Computed values

HSE06 gives TiGe3O8 (P2/m, #10) a theoretical band gap Eg of 3.11 eV.
HSE06 gives ScInS2 (R-3m) (-1.5% biaxial strain in the (0001) plane) a theoretical band gap Eg of 0.76 eV.
PBEsol predicts that RbKSe6 (C2/m, #12) (remark: without LO-TO splitting) has an ω_max(Γ) of 354 cm⁻¹.
PBEsol gives CaZnBr2 (R-3m, #166) (remark: without LO-TO splitting) an ω_max(Γ) of 242 cm⁻¹.
r²SCAN predicts that Ag2SiTe3 (C2/c, #15) has a heat of formation of 0.04 eV/atom.
HSE06 predicts that Na2TeBr4I2 (I4/m, #87) has a heat of formation of -0.90 eV/atom.
HSE06+D3(BJ) predicts that Nb2S (P4/nmm, #129) (ε_[110] = +1%, uniaxial) has a theoretical band gap Eg of 0.00 eV.
rVV10 predicts that H2SeCl (P1, #1) (under an applied pressure of 2 GPa) has an a-axis length of 3.769 angstrom, a lattice parameter b of 5.781 angstrom, a unit-cell parameter c of 6.902 angstrom, a density of 2.903 g/cc, an average nearest-neighbor distance ⟨dNN⟩ of 1.416 angstrom and a min. Cl–1NN distance of 1.338 angstrom.